DFT results

formula  space group  method  calculated bandgap [eV]
C₁₈H₁₀F₂N₂  P2₁/c  r²SCAN+D3(BJ)  2.24
iridium germanide Ir₈Ge  I4/mmm  PBEsol  0.00